Calculated properties

Calculations on the loss of one H atom from adsorbed CH2C(O)CHC(CH)O to the Ir(100) surface, leaving CHC(O)CHC(CH)O* and H* with RPBE//rev-vdW-DF2 yield an activation barrier from the adsorbed reactant of 0.55 eV.

With RPBE//rev-vdW-DF2, we obtain for transfer of the cyclo-C(CH2CH2)CHCHCHCH ligand from the Mo adatom of Mo(cyclo-C(CH2CH2)CHCHCHCH)* to the Mo(110) surface (remark: an adsorbate's ring lies on the surface, and has nearly left its metal; the barrier may be far too high, as the path may not begin at the reactant's lowest pose) an activation barrier from the adsorbed reactant of 0.43 eV.

With r²SCAN+rVV10//rev-vdW-DF2, we obtain for the reaction Ru(acac)(CO)2* → Ru(CO)2* + acac* on Ru(10-15) (acac: acetylacetonate) (remark: the same calculation in rev-vdW-DF2 missed its lab check; the barrier may be too low, as DFT didn't follow the whole path) an activation barrier from the adsorbed reactant of 0.43 eV.

Calculations on the loss of one H atom from adsorbed CH3C(O)2CHC(CH2)O to the Rh(100) surface, leaving CH3C(O)2CHC(CH)O* and H* with rev-vdW-DF2 (remark: this method missed its lab check) yield an activation barrier from the adsorbed reactant of 0.80 eV.